Computed values

wurtzite zinc oxide, Cu$_{i}$, defect charge of +1 by HSE06 (partly with r2SCAN force constants) + T-matrix (remark: not checked against measurements; the defect's scattering is probably a little low; a charged defect's resonance can depend on the cell's size) -> lowest phonon scattering resonance frequency (sharp or broad) from phase-shift analysis 2.0 THz
wurtzite aluminum nitride in P6$_3$mc, no. 186, Mn$_{Al}$, uncharged, 4 unpaired e⁻ by r2SCAN + T-matrix (remark: not checked against measurements; leaves out scattering by the defect's spin or reorientation) -> lowest phonon scattering resonance frequency (sharp or broad) from phase-shift analysis 5.3 THz